DFT results

Q: What does r2SCAN meta-GGA give for ZrTiNb<sub>2</sub>S<sub>8</sub> (space group C2/m)?
A: The magnetic moment per atom is 0.00 μ_B/atom.

Task: estimate the r2SCAN+rVV10 result for chlorosilane (space group Cmc2<sub>1</sub>).
Answer: magnetic moment per atom 0.00 μ_B/atom

Q: What does r2SCAN+rVV10 give for BiZnO<sub>2</sub>I (space group Amm2)?
A: The magnetic moment per atom is 0.00 μ_B/atom.

Q: What does r2SCAN meta-GGA give for Rb<sub>2</sub>CuO<sub>2</sub> (space group I4/mmm) (remark: the magnetic order is undecided)?
A: The magnetic moment per atom is 0.00 μ_B/atom.

Task: estimate the r2SCAN meta-GGA result for Mn2HgPo4 (space group Fd-3m).
Answer: magnetic moment per atom 1.14 μ_B/atom

Q: What does r2SCAN+rVV10 give for Ta<sub>2</sub>NiB<sub>2</sub>Se (space group Pmmn)?
A: The magnetic moment per atom is 0.00 μ_B/atom.

Q: What does r2SCAN meta-GGA give for Li<sub>5</sub>CoO<sub>4</sub> (space group C2)?
A: The magnetic moment per atom is 0.00 μ_B/atom.

Q: What does r2SCAN meta-GGA give for Pb<sub>3</sub>WO<sub>6</sub> (space group R-3)?
A: The magnetic moment per atom is 0.00 μ_B/atom.

Q: What does r2SCAN meta-GGA give for Cs2Mg3SiAs4 (space group C222)?
A: The magnetic moment per atom is 0.00 μ_B/atom.

Q: What does DFT (PBE) give for HfAs (space group Fm-3m)?
A: The magnetic moment per atom is 0.00 μ_B/atom.

Q: What does DFT (PBE) give for ordered Cs<sub>0.5</sub>Na<sub>0.5</sub>I (space group Pna2<sub>1</sub>)?
A: The magnetic moment per atom is 0.00 μ_B/atom.

Q: What does r2SCAN+U give for Ba2NbMoO6 (space group P42/mmc)?
A: The magnetic moment per atom is 0.00 μ_B/atom.